Computed values

Q: What does GGA-PBEsol give for a (100) slab of triclinic Ag3Zn4Al4 [P-1] (slab thickness = 4.7 Å)?
A: The work function is 4.35 eV.

Q: What does HSE06 hybrid DFT give for a (101) slab of tetragonal AuAgIn4 [P4/mmm] (slab thickness = 3.8 Å)?
A: The work function is 3.98 eV.